rVV10 gives trigonal Sn$_2$Bi$_2$STe$_4$ (P-3m1) a bulk modulus B$_0$ of 37 GPa.
SevenNet-l3i5 (machine-learned potential) predicts that tetragonal sodium zinc arsenate (I-4) has a bulk modulus B$_0$ of 37 GPa.
PBEsol predicts that orthorhombic RhCu$_2$Al$_3$ (Cmmm) has a bulk modulus B$_0$ of 158 GPa.
PET-OMAD-S (machine-learned potential) gives HgZn3Te2S2 (Cm) a bulk modulus B$_0$ of 56 GPa.
PBEsol gives cubic Cs$_2$AuPbF$_6$ (Fm-3m) a bulk modulus B$_0$ of 56 GPa.
PBEsol gives triclinic Ca$_4$SnN$_4$ (P-1) a bulk modulus B$_0$ of 90 GPa.
HSE06 gives tetragonal Mg$_3$Au$_2$In (P4/mmm) a bulk modulus B$_0$ of 66 GPa.
PET-OMAD-S (machine-learned potential) predicts that rhombohedral SnCd$_3$SeTe$_3$ (R3m) has a bulk modulus B$_0$ of 53 GPa.
rVV10 gives triclinic Hf$_2$Cl$_4$IBr$_3$ (P1) a bulk modulus B$_0$ of 15 GPa.
HSE06 gives tetragonal Ir$_2$ZnAl (P4/mmm) a bulk modulus B$_0$ of 239 GPa.
optB88-vdW gives cubic KPd$_2$H (Fd-3m) a bulk modulus B$_0$ of 60 GPa.
LC-ωPBE predicts that tetragonal Ga$_4$PAs$_2$Sb (I-4) has a bulk modulus B$_0$ of 90 GPa.
MACE-MPA-0 (machine-learned potential) predicts that tetragonal Ti$_2$ZnAl (I4/mmm) has a bulk modulus B$_0$ of 122 GPa.
PET-OMat-S (machine-learned potential) gives orthorhombic Ru$_3$PtAl$_4$ (Pmmm) a bulk modulus B$_0$ of 194 GPa.
PBEsol predicts that trigonal Pb$_2$SrS$_3$ (P-3m1) has a bulk modulus B$_0$ of 58 GPa.
PBEsol predicts that orthorhombic VWCu$_2$ (Cmmm) has a bulk modulus B$_0$ of 216 GPa.